Computed values

formula; case; functional; remark; core-level W 4f7/2 binding energy (from the Fermi level, calibrated to one measured line) [eV]; core-level W 4f7/2 binding-energy shift (relative to the substrate's own line) [eV]
half-monolayer (2×1) phase of O in triply coordinated sites on W(110); "surface W atom (bonded to O and 10 W, and to C of the adsorbate; 1.1 Å below the adsorbate-free surface's top heavy atom; one of 2 alike) beside the adsorbed product of the step AlMe3 → AlMe2* + Me*, surface coverage 0.88 nm⁻²"; PBEsol ΔSCF on r2SCAN+rVV10 geometries; "its lab check passed, but had no case like this; the product may have lower forms"; 31.55; 0.16